Simulation summary

OH-terminated α-cristobalite SiO2(101) with 4.9 OH nm⁻² as single silanols, reaction Mg-O-H* + InMe3 → Mg-O-InMe2* + CH4 (next cycle's ligand exchange; following O-H* + MgCp2 → O-Mg(C5H5)* + CpH and then O-Mg(C5H5)* + H2O → O-Mg(OH)* + CpH; the grafted Mg is bonded to two O and one OH of the surface), lateral cell size 1.63 nm²; transition-state theory on RPBE//r2SCAN+rVV10 (remark: r2SCAN+rVV10 missed its lab check on barriers; the reference surface relaxed to a lower form; the starting fragment isn't quite the equation's); decadic logarithm of the unimolecular rate constant (s⁻¹) for reaction of the adsorbed complex at 100 °C 10.0
Si0.5Ge0.5(100)-(2×1):Cl (one Cl per dimer atom), etch step (*Si)SiCl3 + *Ge-Cl → *Si-*Ge + SiCl4(g), where the two that stay were already bonded before the step (SiCl4 leaving, with a neighbour's Cl; once the site has reacted with 2 HCl), before its 2.38 Å bond breaks, the reacting Si has bonded neighbors Cl at 2.04, 2.04, 2.04 Å and Si at 2.38 Å, simulation cell area 1.22 nm²; transition-state theory on r2SCAN+rVV10 (remark: this method missed its lab check on barriers; includes the strain of a crowded layer; one random arrangement of the alloy); base-10 logarithm of the rate constant k (s⁻¹) for crossing the activation barrier at 25 °C -10.3; base-10 logarithm of the rate constant k (s⁻¹) for crossing the activation barrier at 250 °C -0.2; base-10 logarithm of the rate constant k (s⁻¹) for crossing the activation barrier at 600 °C 5.2
β-Si3N4(0001) with 6.0 NH2 and 6.0 NH per nm², reaction N-H* + HfBr4 → N-HfBr3* + HBr (first ligand exchange), 1.50 nm² cell; transition-state theory on ωB97M-V//r2SCAN+rVV10 (remark: r2SCAN+rVV10 missed its lab check on barriers; a lower path may exist; the products lie above the transition state); log k (base 10, s⁻¹) referenced to the adsorbed state, T = 100 °C 1.2; log k (base 10, s⁻¹) referenced to the adsorbed state, T = 200 °C 3.5; log k (base 10, s⁻¹) referenced to the adsorbed state, T = 300 °C 5.0; log k (base 10, s⁻¹) referenced to the adsorbed state, T = 400 °C 6.0
(111) surface of silicon with every outermost atom terminated by a single bromine atom, etch step (*Si)3SiBr + H2O(g) + H2O(g) → (*Si)3Si(OH) + HBr(g) + H2O(g) (H2O replacing Br, with a second H2O as the proton's relay), 1.15 nm² slab model; transition-state theory on r2SCAN+rVV10 (remark: this method missed its lab check on barriers); decadic logarithm of the barrier-crossing rate constant in s⁻¹ from the adsorbed state at 25 °C -16.7; decadic logarithm of the barrier-crossing rate constant in s⁻¹ from the adsorbed state at 250 °C -6.4; decadic logarithm of the barrier-crossing rate constant in s⁻¹ from the adsorbed state at 600 °C -1.1
2×1-reconstructed Ge(001), otherwise Cl-terminated, reaction SnH4(g) → SnH3* + H* (dissociative adsorption) at the two atoms of one dimer (bare Ge and bare Ge), lateral cell area of 2.56 nm²; transition-state theory on rev-vdW-DF2//r2SCAN+rVV10 (remark: r2SCAN+rVV10 missed its lab check on barriers); log k (base 10, s⁻¹) referenced to the adsorbed state, T = 300 °C 9.8; log k (base 10, s⁻¹) referenced to the adsorbed state, T = 400 °C 10.2; log k (base 10, s⁻¹) referenced to the adsorbed state, T = 500 °C 10.4
amorphous Al2O3 film surface carrying 7.2 fluorine atoms per nm², ligand transfer F* + Al(C2H5)3 → C2H5* + AlF(C2H5)2, which hands C2H5 to a top Al atom (originally bonded to 2 O and 2 F), A = 1.11 nm² per surface cell; transition-state theory on RPBE//r2SCAN+rVV10 (remark: r2SCAN+rVV10 missed its lab check on barriers; a higher saddle may lie on the way; one patch of a glass that a learned potential made; the surface is metastable, as it has a lower form); common logarithm of the elementary-step rate constant in s⁻¹ at 150 °C, referenced to the adsorbed state 5.4; common logarithm of the elementary-step rate constant in s⁻¹ at 250 °C, referenced to the adsorbed state 6.8; common logarithm of the elementary-step rate constant in s⁻¹ at 350 °C, referenced to the adsorbed state 7.7